Within HSE, oxygen interstitial near the interface between orthorhombic Hf₀.₅Zr₀.₅O₂(100) and amorphous SiO₂ (1.6 Å into the orthorhombic Hf0.5Zr0.5O2 from interface 2, bonded to 2 Hf + 1 O + 1 Zr at charge +2, bonded to 1 Hf + 2 Zr at charge -2) (remark: one site in one model; this method missed its lab check) is found to have a CTL (+1/0) relative to the o-Hf₀.₅Zr₀.₅O₂ VBM of 1.03 eV, a thermodynamic (+1/0) charge-state transition level below the CB minimum of orthorhombic-phase Hf₀.₅Zr₀.₅O₂ of 4.54 eV, an ε(+1/0) − E_VBM, a-SiO₂ of 1.46 eV and a (+1/0) charge transition level below the CBM of amorphous SiO₂ of 6.01 eV.
a V_O–N complex near the o-Hf₀.₅Zr₀.₅O₂(100)/a-Al₂O₃ interface (distance from interface 1 into the amorphous Al₂O₃: 0.7 Å) was studied in HISS (remark: one site in one model; the passivant doesn't stay bonded at the defect; the defect moves or rebonds away from this site; includes a wider rearrangement of the stack; the same calculation in HSE06 missed its lab check), where its CTL (+4/+2) relative to the o-Hf₀.₅Zr₀.₅O₂ VBM equals 2.07 eV.